Computed values

formula, symmetry, case, theory, remark, result
LiZn2GaS4, I-42m, -, optB88-vdW, -, elastic Debye temperature 349.4 K
In3GaAs2Sb2, Pmm2, -, AM05, doubtful: it includes the strain energy of another functional's geometry, energy of formation -0.14 eV per atom
Be2SnSiP4, I-4, -, MACE-MPA-0 (machine-learned potential), -, volume 18.3 Å³ per atom
CaCdZn2S4, Amm2, +1.5% uniaxial strain along [100], DFT-r2SCAN, -, "energy relative to the unstrained cell 0.997 meV/atom; uniaxial stress, positive in tension 0.893 GPa"